First-principles data

| crystal | system | theory | remark | length of the shortest fluorine–aluminum bond [Å] | longest F–Al bond length [Å] |
|---|---|---|---|---|---|
| AlN(0001) surface with three F atoms per four surface Al atoms | surface F atom (bonded to 2 Al; 0.3 Å below the adsorbate-free surface's top heavy atom; one of 2 alike) beside reacted CF2 (split into C (on Al and N) and 2 × F (on Al)), surface coverage 1.00 nm⁻² | r2SCAN+rVV10 | the slab has an unscreened polarization field; other products may be lower | 1.76 | 1.94 |